First-principles data

formula, symmetry, case, functional, remark, result
InGaZnO4 (amorphous), -, "O atom (bonded to 1 In, 1 Ga and 2 Zn; 2.48 Å from the defect) at interstitial H (charge -1; as H on metal; nearest metals Zn at 1.7 Å, In at 1.8 Å, Zn at 2.8 Å, In at 2.8 Å and Ga at 2.9 Å)", r²SCAN, "such values missed their lab check; a learned potential made the glass; usually not the lowest form at this charge; the sign means little, as η is near 1", nuclear quadrupole coupling constant C_Q of ¹⁷O -3.11 MHz; asymmetry parameter η of the electric field gradient tensor 0.93
the second intermediate in the aqueous cleavage of the Ge-O bond of GeCl2(OH)-OGeH3 (a cluster model of GeO2) by HF, -, "3 further explicit waters, etchant at 1 mol/L, associative path; at this point: adduct", ωB97M-V/SMD//B3LYP-D4, -, Ge-O Wiberg bond order (bond to the leaving group) 0.46; intrinsic atomic orbital (IAO) charge on the Ge center 1.47 e; leaving-oxygen IAO charge -0.79 e; Ge-F Wiberg bond order (new bond) 0.52
gaseous iodoethane (EtI), -, "C atom (bonded to 2 H, C and I), molecule in isolation", PBEsol ΔSCF on r²SCAN+rVV10 geometries, -, "C 1s BE (vs. E_vac, one-point calibration to experiment) 291.66 eV; C 1s binding energy shift relative to C bonded to 4 H in gas-phase CH4 0.82 eV"
monoclinic HfO2(001) on amorphous SiO2, -, O atom (bonded to 2 Hf at 1.92 to 1.95 Å with an angle of 159°; 2.7 Å from the defect's centre; 0.7 Å into the monoclinic HfO2 from the interface) at an O vacancy with added 2 H (charge 0; 1.2 Å into the monoclinic HfO2 from the interface) in a stack, r²SCAN ΔSCF on HSE06 geometries, atoms' shifts narrowly missed their lab check; one small model of the interface, O 1s core-level shift relative to the same atom in the defect-free structure 0.19 eV
gas-phase reaction Ge(OiPr)4 + NH3 → Ge(NH2)(OiPr)3 + iPrOH, -, -, ωB97M(2)//PBE0-D3(BJ), not checked against measurements, enthalpy change of the reaction at 298 K 32.0 kJ/mol
OH-terminated α-Al2O3(0001) with 15.3 bridging OH nm⁻², -, "band of the O-H stretch of OH bonded to two Al (the lower in wavenumber of 2 such; one mode per cell) at the reacting site before the step O-H* + SiMe3Cl → O-SiMe3* + HCl, A_cell = 1.4 nm²", HSE06-D3(BJ), -, mean length of the bonds involved in the stretch 0.957 Å
bare Mo(110), -, "reaction MoOCl4 → MoOCl3* + Cl* at a full inhibitor layer of trimethoxy(propyl)silane (bound by Si(nPr)(OMe)3 → SiC5H13O2* + CH2O* + ½ H2; 2.0 per nm²), less one molecule per cell,, 1.54 nm² cell, gas at 10 Pa", transition-state theory on r²SCAN+rVV10, not checked against measurements; an upper limit; with estimated vibrations, log10 of the reactive sticking probability at 400 °C 0.0
amorphous indium-gallium oxide (2:1 In:Ga), -, "O atom (bonded to 2 In and 1 Ga; 3.78 Å from the defect) at interstitial H (charge +1; as a hydroxyl; nearest metals Ga at 2.5 Å, Ga at 2.6 Å, In at 2.7 Å, In at 2.8 Å and In at 2.9 Å)", LAK on r²SCAN geometries, such values missed their lab check; a learned potential made the glass, nuclear quadrupole coupling constant C_Q of ¹⁷O 4.17 MHz
In2O3 (amorphous), -, "In atom (with a share of the trapped electrons; neighbours O at 2.06, 2.07, 2.19 and 2.23 Å; nearest metal In at 2.99 Å; 3.21 Å from the defect) at interstitial H (charge -1; as a hydroxyl; nearest metals In at 2.6 Å, In at 2.7 Å, In at 2.7 Å, In at 3.2 Å and In at 3.2 Å)", LAK ΔSCF on r²SCAN geometries, "not checked against measurements; a learned potential made the glass; it may ionize in a larger cell; metals trap two of the electrons, and in HSE06 such forms are almost never as stable as charge +1; includes a lasting rearrangement of the glass; without the cell's charged background, about 0.2 eV higher per unit of positive charge", In 3d BE shift vs. mean In BE of the defect-free film -0.64 eV
the gas-phase reaction Sr(OEt)2 → Sr(OH)(OEt) + C2H4, -, -, ωB97M(2)//PBE0-D3(BJ), not checked against measurements, "HTS − H_reactants at 298 K, single step 253.3 kJ/mol"
α-GeTe, R3m, B on Ge's site, r²SCAN+rVV10 with HSE06 band edges, this method missed its lab check, most positive stable charge state 1 e
gas-phase reaction AlI → Al + I, -, -, rev-vdW-DF2//PBE0-D3(BJ), not checked against measurements, molar reaction enthalpy at 298 K 352.6 kJ/mol
the gas-phase reaction Rh(Me-amd)3 → Rh(Me-amd)2 + Me-amd, -, "Me-amd: N,N'-dimethylacetamidinato", ωB97M(2)//PBE0-D3(BJ), not checked against measurements, "bond dissociation enthalpy, ΔH_298 258.6 kJ/mol"
Cl-loss channel forming SiClBr⁻ in DEA to gaseous SiCl2Br, -, -, PBE0-D3(BJ)//ωB97X-D3(BJ), not checked against measurements, thermodynamic threshold (T = 0 K) 1.57 eV
the reaction CH3F* → CH3* + F* on Al-terminated Al3Ta(110), -, -, RPBE//rev-vdW-DF2, not checked against measurements, ΔE_rxn (species adsorbed separately) -2.13 eV
fourth intermediate in the aqueous cleavage of the Si-N bond of SiF3-NHSiH3 (a cluster model of silicon nitride) by water (helped by ethylenediamine), -, "3 further explicit waters, etchant at 1 mol/L, associative path; at this point: adduct", ωB97M-V/SMD//B3LYP-D4, -, Si-N Wiberg bond order (bond to the leaving group) 0.38; intrinsic atomic orbital (IAO) charge on the Si center 1.95 e; leaving-nitrogen IAO charge -0.94 e; Si-O Wiberg bond order (new bond) 0.91
one NH3 molecule on free-standing graphene with a six-atom hole (one ring), -, -, rev-vdW-DF2 on r²SCAN+rVV10 geometries, r2SCAN+rVV10 missed its lab check on the few such cases measured; the molecule can also react with the sheet, "E_ads (physisorption, negative = bound) -0.193 eV"
SiH + Cl channel of gas-phase SiHCl dissociation, -, -, ωB97M-V//ωB97X-D3(BJ), not checked against measurements, 0 K bond dissociation energy 4.51 eV
reaction Ru(cod)(CO)3* → Ru(cod)(CO)2* + CO* on Ru(0001), -, "cod: 1,5-cyclooctadiene", harmonic transition-state theory on r²SCAN+rVV10//rev-vdW-DF2, the same calculation in rev-vdW-DF2 missed its lab check on barriers; a ligand is bound by another atom than usual; the saddle is mainly another motion than the bond's breaking, log10 of the forward rate constant in s⁻¹ at 200 °C 12.2; log10 of the forward rate constant in s⁻¹ at 300 °C 12.4; log10 of the forward rate constant in s⁻¹ at 400 °C 12.6
surface reaction SiClCH2CHCH2_ads → CH2CHCH2_ads + SiCl_ads at the Ni/Si-terminated (111) surface of NiSi, -, -, r²SCAN+rVV10//rev-vdW-DF2, not checked against measurements; the surface itself rearranges, ΔE_rxn (species adsorbed separately) -0.89 eV
gas-phase dissociation Si(vinyl)F3 → Si(vinyl)F2 + F, -, -, B2GP-PLYP-D3(BJ)//ωB97X-D3(BJ), not checked against measurements, 0 K bond dissociation energy 6.96 eV
amorphous SiO2 with 4.1 OH per nm², -, "Hf atom (bonded to 4 I, and to 2 O of the surface) of intact adsorbed HfI4, coverage 0.69 per nm²", r²SCAN+rVV10, "one small patch, and a learned potential made the glass; the surface is metastable, as it has a lower form", "smallest bond length d(Hf–I) 2.69 Å; longest Hf–I bond length 2.82 Å; shortest adsorbate–surface Hf–O distance 2.27 Å; maximum Hf–O bond distance to the substrate 2.30 Å; height along the surface normal, measured from the adsorbate-free slab's topmost heavy atom 0.9 Å"
gas-phase dissociative ionization e⁻ + Me2S2 → CH3SS⁺ + CH3 + 2 e⁻, -, parent molecule: dimethyl disulfide, ωB97M-V//ωB97X-D3(BJ), not checked against measurements, thermodynamic threshold (T = 0 K) 11.10 eV
the gas-phase dissociation CHFBrI → CHFBr + I, -, -, B2GP-PLYP-D3(BJ)//ωB97X-D3(BJ), not checked against measurements, 0 K bond dissociation energy 2.04 eV
"amorphous Si2N2O surface terminated with 1.7 NH2, 3.4 OH and 3.4 NH groups per nm²", -, "reaction O-H* + Si2H6 → O-SiH3* + SiH4, in-plane cell area 1.18 nm², pressure of the gas 10 Pa", transition-state theory on HSE06-D3(BJ)//r²SCAN+rVV10, r2SCAN+rVV10 missed its lab check on sticking probabilities; its edge-sharing tetrahedra may be unusually reactive; one patch of a glass that a learned potential made; the slab has a lower form; with estimated vibrations, "common logarithm of the net per-site reaction rate in s⁻¹ at 150 °C, competition from other reactions ignored -12.8; common logarithm of the net per-site reaction rate in s⁻¹ at 250 °C, competition from other reactions ignored -10.3; common logarithm of the net per-site reaction rate in s⁻¹ at 350 °C, competition from other reactions ignored -8.7; common logarithm of the net per-site reaction rate in s⁻¹ at 450 °C, competition from other reactions ignored -7.4"
Cr substituting for Se in free-standing monolayer 2H-WSe2, -, -, r²SCAN+rVV10, such values missed their lab check, "transition level ε(1+/0) measured from the VBM 0.18 eV; transition level ε(1+/0) measured down from the CBM 1.52 eV; Fermi-level position of the +1/0 charge-state transition, with the vacuum level as zero -5.17 eV; transition level ε(0/1−) measured from the VBM 1.16 eV; transition level ε(0/1−) measured down from the CBM 0.54 eV; Fermi-level position of the 0/-1 charge-state transition, with the vacuum level as zero -4.19 eV"
clean RuAl(110) slab, -, "surface Ru atom (bonded to H, 6 Al and 4 Ru, and to C of the adsorbate; 0.1 Å above the adsorbate-free surface's top heavy atom) beside reacted ZnEt2 (split into C2H5Zn (on Ru) and C2H5 (on Ru)), θ = 1.00 nm⁻²", RPBE ΔSCF on r²SCAN+rVV10 geometries, "its lab check passed, but had no case like this; its calibration, in a metal, may not carry over; other products may be lower", Ru 3d5/2 core-level binding energy relative to EF (calibrated against one experimental peak) 278.78 eV
N on O's site in amorphous In-Ga oxide (In:Ga = 3:1), -, "at an O site originally bonded to Ga at 1.84 Å, Ga at 1.88 Å, In at 2.18 Å", HSE06, "a learned potential made the glass; not checked against measurements, and a related check on crystals missed; a single hole may be bound too weakly; one site in one model", correlation energy U -0.29 eV
IrSi growth on Si-terminated IrSi(011) (unit cell with b < a < c) by thermal ALD with sequential pulses of (η5-C5H5)Ir(C2H4)2 and SiH2Cl2, -, "doses: 10 Pa for 2 s then 100 Pa for 10 s, with 5 s purges", a mean-field microkinetic model on r²SCAN+rVV10//rev-vdW-DF2 (worse than guessing on published processes), "this model missed its lab check; growth from the precursor alone may be false; the model has no sink for the precursor's carbon, so any that stays limits growth; some by-products' volatility is assumed; no growth of IrSi, with solid C favoured; that may be false, as this functional puts deposition too far uphill", net areal density of Ir atoms added per cycle at 100 °C 0.00 atoms/nm²; net areal density of Si atoms added per cycle at 100 °C 0.00 atoms/nm²; net areal density of Ir atoms added per cycle at 200 °C 0.00 atoms/nm²; net areal density of Si atoms added per cycle at 200 °C 0.00 atoms/nm²
rutile GeO2, P42/mnm, "C on O's site, neutral, 1e20 defects/cm³, averaged over directions", HSE06 (partly with r²SCAN force constants) + T-matrix and Boltzmann transport, the same calculation in r2SCAN missed its lab check; the change in the bonds probably reaches beyond the atoms calculated, lattice thermal conductivity κL at 300 K for a boundary mean free path of 20 nm 14.0 W/m-K; lattice thermal conductivity κL at 300 K for a boundary mean free path of 100 nm 24.5 W/m-K; lattice thermal conductivity κL at 300 K for a boundary mean free path of 1000 nm 36.9 W/m-K
gas-phase ion-pair formation e⁻ + AsH2(OEt) → AsH2⁻ + OEt⁺ (rearranged) + e⁻, -, -, ωB97M-V//ωB97X-D3(BJ), not checked against measurements, thermodynamic threshold (T = 0 K) 7.85 eV
bare wurtzite ZnO(10-10) surface, -, "surface Zn atom (bonded to 3 O, and to N of the adsorbate; level with the adsorbate-free surface's top heavy atom; Zn-O 1.91 to 2.01 Å, Zn-adsorbate N 2.04 Å) beside the adsorbed product of the step Hf(NMe2)4 → Hf(NMe2)3* + NMe2*, θ = 0.75 nm⁻²", r²SCAN ΔSCF on r²SCAN+rVV10 geometries, "its lab check passed, but had no case like this; its calibration, in a metal, may not carry over; the product may have lower forms", binding energy Eb of the zinc 2p3/2 level with respect to the vacuum level of the surface without adsorbates (calibrated to one measured line) 1026.08 eV